bare TiN(111), ending in Ti, surface Ti atom (bonded to 3 N, and to 2 O of the adsorbate; 0.1 Å above the adsorbate-free surface's top heavy atom) beside reacted RuO4 (split into Ru (on Ti) and 4 × O (on Ti)), coverage = 1.08/nm2 / PBEsol ΔSCF on r2SCAN+rVV10 geometries (remark: its lab check passed, but had no case like this; other products may be lower) / Ti 2p3/2 binding energy shift relative to the substrate peak 0.07 eV